Calculated properties

Within DFT-r2SCAN, Mo₂Ta₅W₅ (C2/m) is found to have an ε2^inter(3 eV) of 21 and an ε2^inter(5 eV) of 18. Ga₃RhY (Pm3̄m) was studied in DFT-r2SCAN, where its plasma frequency equals 3.24 eV, its square root of the mean-square Fermi velocity equals 4.00 ×10⁵ m/s and its λ × ρ0 equals 21.0 ×10⁻¹⁶ Ω m².